Computed values

| Formula | Space group | Case | Functional | Remark | Result |
|---|---|---|---|---|---|
| monoclinic ZnAl2(SeO3)4 | Pc | - | r2SCAN meta-GGA | - | volume per atom 13.0 Å^3/atom |
| rhombohedral Ni3Rh3Ga | R-3 | - | HSE06 hybrid DFT | - | computed electronic band gap 0.00 eV |
| monoclinic BaOsO4Br | C2/m | - | r2SCAN+rVV10 | - | E_above_hull 97 meV atom⁻¹; cohesive energy (E_coh) 5.05 eV per atom; density 5.03 g cm⁻³; formation energy per atom including spin-orbit coupling -1.660 eV per atom |
| triclinic C6H22CuN4O8 | P-1 | - | r2SCAN+rVV10 | - | average QTAIM atomic volume of N 11.9 Å3; average QTAIM atomic volume of H 3.4 Å3; average QTAIM atomic volume of Cu 10.4 Å3; average QTAIM atomic volume of C 6.3 Å3; average QTAIM atomic volume of O 16.9 Å3 |
| triclinic C8H14O8 | P-1 | - | r2SCAN+rVV10 | - | volume per atom 8.2 Å^3/atom |
| triclinic Ba2GaAmSe5 | P-1 | - | r2SCAN+rVV10 | - | mean net atomic charge of Ba from Bader analysis 1.47 e; mean net atomic charge of Ga from Bader analysis 1.01 e; mean net atomic charge of Am from Bader analysis 1.66 e; mean net atomic charge of Se from Bader analysis -1.12 e |
| cubic NiIr2Se4 | Fd-3m | - | r2SCAN meta-GGA | - | unscreened Drude plasma frequency ħω_p 2.45 eV; lowest bulk plasmon energy 21.44 eV; solar absorptance of an opaque sample 54 %; visible light transmittance of a 10 nm film 29 %; average imaginary part of the interband relative permittivity (800–2500 nm) 18 |
| monoclinic Tl3Er2ScTe6 | C2/m | - | r2SCAN+rVV10 shifted to the HSE06 gap | - | long-wavelength index of refraction 3.05; high-frequency dielectric constant 9.33; n at 589 nm 3.60; double refraction at long wavelengths 0.099; birefringence at 589 nm 0.054; direct optical absorption onset E_onset at 1 μm⁻¹ 2.01 eV |
| Ba3AlO | Pm-3m | - | r2SCAN+rVV10 | - | unscreened Drude plasma frequency ħω_p 2.81 eV; lowest bulk plasmon energy 6.09 eV; solar absorptance of an opaque sample 57 %; visible light transmittance of a 10 nm film 46 %; average imaginary part of the interband relative permittivity (800–2500 nm) 11 |
| tetragonal Ti2MoFe5B2 | P4/mbm | 57Fe Mössbauer resonance | r2SCAN meta-GGA | - | ⟨δ⟩ relative to α-Fe -0.17 mm/s |
| orthorhombic LaCoAl2 | Cmcm | - | r2SCAN meta-GGA | - | unscreened Drude plasma frequency ħω_p 3.39 eV; lowest bare plasma energy over all polarisations 3.11 eV; lowest bulk plasmon energy 14.30 eV; solar absorptance of an opaque sample 44 %; visible light transmittance of a 10 nm film 24 %; width of the hyperbolic region 0.00 eV |
| orthorhombic CaAu2P4 | Fddd | - | r2SCAN meta-GGA | - | interband contribution to ε2 at 0.5 eV 0.10; interband contribution to ε2 at 0.75 eV 2.3; interband contribution to ε2 at 1 eV 1.2; interband contribution to ε2 at 1.25 eV 1.4; interband contribution to ε2 at 1.5 eV 2.5; interband contribution to ε2 at 2 eV 5.4 |
| hexagonal La6In2Sb | P-62m | - | r2SCAN meta-GGA | - | spontaneous magnetization 0.19 T; spin polarization of the density of states at the Fermi level 75 % |
| monoclinic Ca8Pd2Cu | Cm | - | r2SCAN meta-GGA | - | ρλ product along the least favorable axis 28.6 ×10⁻¹⁶ Ω m² |
| monoclinic Ca2Bi2O2Se3 | C2/m | - | r2SCAN shifted to the HSE06 gap | - | long-wavelength index of refraction 3.15; high-frequency dielectric constant 9.92; n at 589 nm 4.07; double refraction at long wavelengths 1.105; birefringence at 589 nm 2.093; direct optical absorption onset E_onset at 1 μm⁻¹ 1.65 eV |
| rhombohedral ZnGa6Al12 | R-3 | - | r2SCAN meta-GGA | - | CIELAB lightness L* 95; CIELAB a* 0.00; CIE 1976 b* coordinate 0.00; CIELAB chroma C* 0.00 |
| monoclinic CaSn5Te6 | C2/m | - | r2SCAN+rVV10 | - | stiffness coefficient c44 46.2 GPa; stiffness coefficient c55 46.4 GPa; stiffness coefficient c66 30.9 GPa; stiffness coefficient c15 -21.4 GPa; stiffness coefficient c25 21.6 GPa; stiffness coefficient c35 0.0 GPa |
| rhombohedral Sc4CoNi2Pt | R-3m | - | r2SCAN meta-GGA | - | logarithmic derivative of the magnetic moment with respect to volume 2.03; inverse volume compressibility 117 GPa |
| LaYIr2Ge4 | Immm | - | r2SCAN meta-GGA | - | computed electronic band gap 0.00 eV |
| rhombohedral Na3Fe(SO4)3 | R-3 | - | r2SCAN+U | - | formation enthalpy -1.86 eV per atom |
| rhombohedral Tl6PoO6 | R-3 | - | r2SCAN meta-GGA | - | formation enthalpy -0.77 eV per atom |
| monoclinic Mg6GaSn5 | P2/m | - | r2SCAN meta-GGA | - | volume-specific absorption cross-section σ_abs/V of a small sphere in H₂O (400–700 nm) 9.7 μm²/μm³; volume-specific absorption cross-section σ_abs/V of a small sphere in H₂O (700–1350 nm) 3.3 μm²/μm³ |
| SrCa2TeO6 | P21/c | - | r2SCAN meta-GGA | - | electron effective mass for density of states calculations 0.52 m0; 300 K effective density of conduction-band states NC 9.3e+18 cm⁻³; energy separation to the next conduction band 0.19 eV; effective mass of a hole (m*h) 4.1 m0; hole density-of-states effective mass 4.6 m0; effective valence band density of states (300 K) 2.5e+20 cm⁻³ |
| NbCo2B | P21/c | - | r2SCAN meta-GGA | - | largest sphere-integrated spin magnetic moment 1.28 μB; energy of the most stable non-altermagnetic spin configuration with respect to the most stable altermagnetic one -11 meV per magnetic atom |
| Y4W2Ge3C3 | C2/c | - | r2SCAN meta-GGA | - | formation enthalpy -0.56 eV per atom |
| orthorhombic ScZrIr | Pnma | - | r2SCAN meta-GGA | - | scandium electric field gradient (Vzz) -1.60 ×10²¹ V/m²; electric field gradient asymmetry η at the scandium nucleus 0.17; Sc quadrupolar coupling magnitude 8.49 MHz; highest NQR transition frequency for Sc 1.81 MHz; zirconium electric field gradient (Vzz) -2.88 ×10²¹ V/m²; electric field gradient asymmetry η at the zirconium nucleus 0.72 |
| Sc3Ni2Si3 | Cmcm | - | r2SCAN meta-GGA | - | average QTAIM atomic volume of Sc 11.0 Å3; average QTAIM atomic volume of Ni 16.1 Å3; average QTAIM atomic volume of Si 19.9 Å3 |
| orthorhombic Sc6Ni5Pt | Cmmm | - | r2SCAN meta-GGA | - | volume per atom 16.0 Å^3/atom |
| monoclinic TlTm(SO4)2 | C2/m | - | HSE06 hybrid DFT | 4f levels left out | computed electronic band gap 6.79 eV |
| monoclinic Li2Pb2CuB4O10 | C2/c | - | HSE06 hybrid DFT | - | computed smallest direct gap 4.23 eV; computed E_gap with SO coupling 4.18 eV |
| tetragonal FeNi9Sn2 | P4/mmm | - | r2SCAN meta-GGA | - | number of electrons in occupied 5p states per Sn atom 3.0; normalized first moment of the occupied Sn 5p projected density of states about EF -4.61 eV |
| monoclinic C12H10Br2O6 | P2_1/c | - | r2SCAN+rVV10 | - | number of electrons in occupied 4p states per Br atom 4.9; band center ε_4p − E_VBM of occupied Br states -1.96 eV |